First-principles data

formula, symmetry, functional, enthalpy of formation [eV atom⁻¹]
Sn2Si7C3, "Cm, monoclinic", r2SCAN, 0.42